According to r2SCAN, MgRh₆Si₄ [P6̄m2, #187] has a ρ of 8.12 g/cm^3, a decomposition energy (negative if stable) of -12 meV atom⁻¹, a cohesive energy (E_coh) of 5.67 eV atom⁻¹ and a density of states at the Fermi level of 0.33 per eV per atom.

At the HSEsol level, Li2CdAl2Te5 [C2] shows a computed smallest valence-to-conduction band separation at the same k-point of 2.94 eV, a ρ of 4.53 g/cm^3 and a decomposition energy (negative if stable) of 15 meV atom⁻¹.

At the r2SCAN+rVV10 level, RhSnTa [P6₃/mmc, #194] shows a ρ of 13.09 g/cm^3, a decomposition energy (negative if stable) of 203 meV atom⁻¹, a cohesive energy (E_coh) of 6.14 eV atom⁻¹ and a density of states at the Fermi level of 0.61 per eV per atom.

At the r2SCAN level, CaNiF6 [R-3] shows a computed smallest valence-to-conduction band separation at the same k-point of 2.22 eV.

According to r2SCAN, Br₆In₂Sn [R3, #146] has an electronic dielectric permittivity ε_el (r2SCAN meta-GGA) of 4.48.

At the r2SCAN level, FeMnW₂ [P4/mmm, #123] shows a ρ of 14.39 g/cm^3, a cohesive energy (E_coh) of 5.69 eV atom⁻¹ and a density of states at the Fermi level of 0.773 per eV per atom.

At the PBE level, F₆In₂Zr [P3̄m1, #164] shows a ρ of 3.23 g/cm^3 and a cohesive energy (E_coh) of 4.83 eV atom⁻¹.

At the r2SCAN level, MnCr2O6 [Pnnm] shows a ρ of 5.04 g/cm^3, a decomposition energy (negative if stable) of 9 meV atom⁻¹, a cohesive energy (E_coh) of 5.14 eV atom⁻¹ and a density of states at the Fermi level of 0.10 per eV per atom.